First-principles data

one adsorbed aluminum atom at a step with a triangular microfacet (B type) on the (111) surface of palladium was studied in transition-state theory on RPBE with PBEsol's prefactor (remark: the same calculation in r2SCAN+rVV10 missed its lab check on barriers; the adatom is metastable, as it's lower once it enters or rearranges the surface; the slab's magnetism may be an artefact), where its single-path rate of terrace migration by hopping at 25 °C equals 1.3e+10 s⁻¹, its single-path rate of terrace migration by hopping at 100 °C equals 4.1e+10 s⁻¹ and its single-path rate of terrace migration by hopping at 250 °C equals 1.5e+11 s⁻¹.